Calculated properties

formula  symmetry  case  method  largest paramagnetic-state d-shell local moment at long times [Bohr magnetons]  max. instantaneous d moment [Bohr magnetons]  quasiparticle mass enhancement
Fe<sub>2</sub>CoNiGe<sub>8</sub>  Immm  (010) in-plane biaxial strain of +0.8%  PBEsol+DMFT  0.499  1.699  1.632
MgCoSn<sub>2</sub>  Cmcm  using the MgIrSn<sub>2</sub> cell parameters  PBEsol+DMFT  0.159  1.372  1.303
MnRh5Ga6  Immm  -  PBEsol+DMFT  0.893  2.105  1.484
Ni<sub>4</sub>Cu<sub>3</sub>  I4/mmm  +1.5% biaxial (001) strain at constant perpendicular cell length  PBEsol+DMFT  0.307  1.017  2.199